Simulation summary

Compound, Symmetry, Case, Functional, Result
CsCu4P2, R-3m, -, r²SCAN, calculated density 5.90 g/cm3; energy relative to competing phases 12 meV per atom; atomisation energy per atom 3.53 eV/atom; Fermi-level density of states 0.24 per eV per atom
NaAl(SO4)2, P1, no spin, r²SCAN, ΔHf -1.99 eV/atom
LiCa2Pt, Fm-3m, -, r²SCAN, solar absorptance αs (flat surface) 40 %; −ε1/ε2 at 633 nm 0.86; optical reflectivity at a wavelength of 633 nm 66 %; visible light transmittance of a film 10 nm thick 52 %; difference in reflectivity between polarization directions at a wavelength of 633 nm 0 points; intermediate-to-maximum principal plasma frequency ratio 1
Cd2ScTaO6, P21/c, -, r²SCAN, bulk modulus B0 187 GPa
Lu4PbC2Sb, P-6m2, "wavelength: 633, thickness: 10", "r2SCAN+rVV10, from the optical spectrum", Drude plasma energy ħω_p 4.57 eV
KAsTe2, R-3m, -, r2SCAN+rVV10, cell volume per atom 31.7 Å3/atom
Na2CuAs, Cmcm, -, r2SCAN+rVV10, minimum optical phonon frequency at q = 0 99 cm^-1; top of the phonon spectrum at Γ with the LO–TO correction applied 309 cm^-1
alpha-BaCu2Se2, -, -, r²SCAN, static relative permittivity 16.8
NiPtSi2Se2, Pm, -, r2SCAN+rVV10, ΔHf -0.51 eV/atom
H-LaBO3, P21/m, temperature: 300, "Boltzmann equation in PET-MAD, on a structure that the potential relaxed and DFT didn't", "fractional contribution of the wave-like channel to κph at room temperature from the BTE using a machine-learning potential (MLP) 20 %; four-phonon scattering fraction for heat-carrying phonons at room temperature (BTE, MLIP) 14 %; Λ at κ_cum/κL = 0.5 (MLP-based phonon BTE, 300 K) 6.8 nm"
ZrCu2Hg, Fm-3m, -, r²SCAN, transparency bandwidth above the lowest plasmon energy 0.02 eV; hyperbolic bandwidth 0.00 eV; chroma √(a*² + b*²) 7; CIELAB L* 69; CIELAB red–green component 7; b* component in CIE L*a*b* color space -3
LaBC, C2/m, -, r2SCAN+rVV10, cell volume per atom 16.9 Å3/atom
BaZn2S3, P-4m2, -, r²SCAN, calculated density 4.51 g/cm3; atomisation energy per atom 3.69 eV/atom
scheelite-type AgReO4, -, -, DD-r2SCANH with spin-orbit coupling, excess of the smallest direct bandgap over the fundamental bandgap at the DD-r2SCANH level 0.15 eV
ordered Mg0.5Hg0.5Se, I-42d, -, HSE, computed smallest valence-to-conduction band separation at the same k-point 1.69 eV
La3ONSe2, C2/m, -, "a calculation of effective masses (r2SCAN on HSE06's structure, without spin-orbit coupling)", lowest hole effective mass in any crystal direction 2.26 m_e; highest hole effective mass in any crystal direction 5.90 m_e; VB1–VB2 splitting at the VBM 0.28 eV; smallest splitting between the lowest and next conduction bands near the conduction band minimum 0.24 eV; smallest energy separation to the next band among states near the valence band maximum 0.08 eV; magnitude of the exchange splitting of the conduction band edge 0.00 eV